Calculated properties

Formula & Symmetry & System & Functional & Onset of strong absorption (10 per μm) [eV] & Reflectance at 589 nm [%] & Refractive index at 589 nm & Extinction coefficient at 589 nm & Refractive index at 193 nm & Extinction coefficient at 193 nm & experimental value \\
\hline
thortveitite-type Sc$_{2}$Ge$_{2}$O$_{7}$ & C2/m & at 6 gigapascals & hybrid DFT (HSE06) & 7.111 & 7.896 & 1.782 & 0.000 & 2.128 & 0.000 & Sc2Ge2O7 (C2/m) at ambient pressure: refractive index = 1.847 \\